Simulation summary

With r²SCAN+rVV10, we obtain for Pt₂TiMg (P4/mmm, #123) (remark: the magnetic order is undecided) a magnetization M of 0.00 μB/atom. Calculations on BiIn₂Te (I4₁/amd, #141) with r²SCAN+rVV10 yield a magnetization M of 0.00 μB/atom. Calculations on Ni₄LaGe (Cmmm, #65) with DFT (r2SCAN) yield a magnetization M of 0.00 μB/atom. With HSE06+D3, we obtain for β-germanium diselenide a magnetization M of 0.00 μB/atom. With DFT (r2SCAN), we obtain for Y₄C₅ (P2/m, #10) a magnetization M of 0.00 μB/atom. With DFT (r2SCAN), we obtain for Pt₅ScGe (P4/mmm, #123) a magnetization M of 0.00 μB/atom. With hybrid DFT (HSE06), we obtain for 3R-silver indium oxide a magnetization M of 0.00 μB/atom. Calculations on MnRu4Ga3 (I4/mmm) with OFR2 (remark: the magnetic order is undecided) yield a magnetization M of 0.00 μB/atom.